Calculated properties

alpha-K₂CO₃ (space group P6₃/mmc), +1.5% uniaxial strain along [0001] by HSE06@PBE -> computed minimum direct energy gap 5.019 eV
Rb₂InCuCl₆ (space group Fm-3m), +2.4% biaxial strain in the (001) plane by vdW-DF-C09 -> computed minimum direct energy gap 0.507 eV
Ba3Ti2O7 (space group Fmm2) by DFT-r2SCAN -> computed minimum direct energy gap 2.705 eV
berndtite (SnS₂) (space group P-3m1), -0.8% biaxial strain in the (0001) plane by GLLB-SC -> computed minimum direct energy gap 2.932 eV [experimental value: unstrained SnS2 (CdI2 type (C6), P-3m1): smallest direct gap 2.88 eV (direct transition, optical absorption)]